DFT results

## Sc4PdNi3 (R-3m)
r²SCAN results
volume: 16 Å³/atom

## PoBiBr (P3m1)
MS2 results
remark: doubtful: it includes the strain energy of another functional's geometry
formation energy: -0.4 eV/atom

## KBiSTe(11-20) surface (R3m), 6.4 Å thick
GW (G0W0 from r2SCAN) results
computed band gap: 2.7 eV

## Ca2Pd3AuSi4 (P-4m2), Cd(Au) defect, 1/4 substitution
HSE06 results
density of states within about 0.4 eV of the Fermi level: 0.361 states/eV per atom

## Sc2Co2Zn, (100) film, about 10 Å thick (on the ordered crystal's own axes)
r²SCAN results
density of states within about 0.2 eV of the Fermi level: 0.719 states/eV per atom

## MnAu2Al (P63/mmc), Au(Al)^0 defect, 32-atom supercell, elemental reference states
SOGGA results
remark: doubtful: it includes the strain energy of another functional's geometry
formation energy: 1.1 eV

## BaCu2In(11-20) surface (R-3m), 9.0 Å thick
HISS+SOC results
density of states within about 0.2 eV of the Fermi level: 0.507 states/eV per atom

## CsHg2GaSe4 (I222)
PBEsol results
bulk modulus: 17 GPa

## Ni4Au3 (I4/mmm), (100) surface, 6.9 Å film
vdW-DF2 results
net magnetic moment: 0.4 μB/atom

## YZr3C2S2(11-20) surface (P3m1), 6.9 Å thick
PBEsol results
density of states within about 0.2 eV of the Fermi level: 0.512 states/eV per atom

## Hf3Ti3C2N4 (P4mm), Se substituting for N (site 3 of 4), 1 in 16
HSE12s results
density of states within about 0.4 eV of the Fermi level: 0.191 states/eV per atom

## SrMgZn2F8(010) surface (Cmmm), 7.0 Å thick
r2SCAN+D3(BJ)+SOC results
surface energy: 0.5 J/m2

## SrSn5Te6(010) surface (C2/m), 20.2 Å thick
r2SCAN+rVV10 results
electron affinity: 4.4 eV

## Ba2NiCu (R3m), (11-20) surface, 8.6 Å film
MACE-MPA-0 (machine-learned potential) results
surface energy: 0.4 J/m2

## HgC4N2H4Br2 (C2/m), neutral C-on-N antisite, 26-atom cell, from the pure elements
rVV10 results
formation energy: 1.6 eV

## Ir2AuSi2(101) surface (I4/mmm), 10.4 Å thick
optB88-vdW results
work function: 4.5 eV

## Sr4Au2N(100) surface (I4/mmm), 7.6 Å thick
HISS results
remark: doubtful: it includes the strain energy of another functional's geometry
surface energy: 0.5 J/m2

## mitrofanovite Pt3Te4(11-20) surface, 10.0 Å thick
MS-B86bl results
work function: 4.7 eV

## PdF4 (Cmce)
r2SCAN+D3(BJ)-ATM results
formation energy: -1.3 eV/atom

## YPt3P (Pm), S(P) defect, 1/6 substitution
PBEsol results
substitution energy: 1.2 eV

## CuAg3Ge2S6 (P1)
HSE06 results
computed band gap: 1.6 eV

## cubic Mg2Ge(111) surface, 14.7 Å thick
PBEsol results
ionization energy: 3.3 eV

## Mn2FeB2(101) surface (P4/mbm), 6.4 Å thick
HSE06 results
remark: doubtful: it includes the strain energy of another functional's geometry
surface energy: 2.8 J/m2

## Nb2Ru(10-10) surface (P-3m1), 3.9 Å thick
LDA results
density of states within about 0.2 eV of the Fermi level: 1.351 states/eV per atom